When Hg2SnSiAs4 in I-4, No. 82 ((001) plane strained biaxially by -1%) is calculated with PET-MAD-S 1.6 (machine-learned potential), the mean atomic volume is 26.1 Å³/atom. We ran rVV10 on Te4Sb3AsI4 in Cm, No. 8 and found that its mean atomic volume is 37.0 Å³/atom.